DFT results

e + VOF → F + VO+ + 2e (dissociative ionization, gas phase) was studied in B2GP-PLYP-D3(BJ)//ωB97X-D3(BJ) (remark: not checked against measurements), where its minimum energy thermochemically required for the reaction at 0 K equals 12.89 eV.
Within r²SCAN + Boltzmann transport with a constant mean free path, Sc2Os5B4 (Pbam, #55) (r²SCAN geometry, c < a < b setting) (remark: this method missed its lab check; so anisotropic that a polycrystal's value can lie far from the mean) is found to have a 295 K Hall concentration (unsigned, from the mean Hall coefficient) of 0.561 ×10²² cm⁻³ and a Hall mobility per nanometre of carrier mean free path (T = 295 K) of 2.07 cm²/Vs.